First-principles data

As on Si's site next to N on Si's site in diamond cubic Si in Fd-3m (charge 0, C3v symmetry, atom: the defect's N, with 3 Si as neighbours) was studied in DFT-r2SCAN, where its largest eigenvalue of the on-site force-constant matrix (all other atoms held fixed) equals 20.0 eV/Å², its intermediate principal value of the onsite force-constant tensor Φ_ii (all other atoms clamped) equals 19.5 eV/Å² and its minimum principal value of the onsite force-constant tensor Φ_ii (all other atoms clamped) equals 5.95 eV/Å².

Al on Si's site next to interstitial Cu in α-quartz SiO2 in P3221 (charge 0, C1 symmetry, atom: the defect's Al, with 4 O as neighbours) was studied in DFT-r2SCAN, where its largest eigenvalue of the on-site force-constant matrix (all other atoms held fixed) equals 40.0 eV/Å², its intermediate principal value of the onsite force-constant tensor Φ_ii (all other atoms clamped) equals 30.5 eV/Å² and its minimum principal value of the onsite force-constant tensor Φ_ii (all other atoms clamped) equals 21.3 eV/Å².

Within DFT-r2SCAN, a C-on-Si substitution complexed with a C-on-N substitution in β-silicon nitride (charge 0, Cs symmetry, atom: the defect's C nearest to N, with 3 N and 1 C as neighbours) is found to have a largest eigenvalue of the on-site force-constant matrix (all other atoms held fixed) of 31.6 eV/Å², an intermediate principal value of the onsite force-constant tensor Φ_ii (all other atoms clamped) of 24.3 eV/Å² and a minimum principal value of the onsite force-constant tensor Φ_ii (all other atoms clamped) of 23.2 eV/Å².

Mg on Si's site next to interstitial O in 4H-SiC in P63mc (4H polytype, charge 0, Cs symmetry, atom: the defect's O, with 1 C, 1 Si and 1 Mg as neighbours) was studied in DFT-r2SCAN, where its largest eigenvalue of the on-site force-constant matrix (all other atoms held fixed) equals 54.6 eV/Å², its intermediate principal value of the onsite force-constant tensor Φ_ii (all other atoms clamped) equals 19.7 eV/Å² and its minimum principal value of the onsite force-constant tensor Φ_ii (all other atoms clamped) equals 4.07 eV/Å².

A C-on-O substitution complexed with a C-on-O substitution in monoclinic hafnium oxide in #14 (charge +2, at a 3-fold site of O, C1 symmetry, atom: the other of the defect's two C, with 1 C and 3 Hf as neighbours) was studied in DFT-r2SCAN, where its largest eigenvalue of the on-site force-constant matrix (all other atoms held fixed) equals 83.6 eV/Å², its intermediate principal value of the onsite force-constant tensor Φ_ii (all other atoms clamped) equals 9.42 eV/Å² and its minimum principal value of the onsite force-constant tensor Φ_ii (all other atoms clamped) equals 6.75 eV/Å².

Within DFT-r2SCAN, interstitial N in alpha-Al2O3 in R-3c (charge 0, C1 symmetry, atom: the defect's N, with 1 O and 3 Al as neighbours) is found to have a largest eigenvalue of the on-site force-constant matrix (all other atoms held fixed) of 50.1 eV/Å², an intermediate principal value of the onsite force-constant tensor Φ_ii (all other atoms clamped) of 28.3 eV/Å² and a minimum principal value of the onsite force-constant tensor Φ_ii (all other atoms clamped) of 9.87 eV/Å².